Calculated properties

Within DD-RSH-CAM, an interstitial fluorine atom in cubic MgO [Fm-3m] (remark: the guest may have taken a host atom's site) is found to have a distance from the F atom to its nearest neighbour, Mg (charge +1) of 2.09 Å.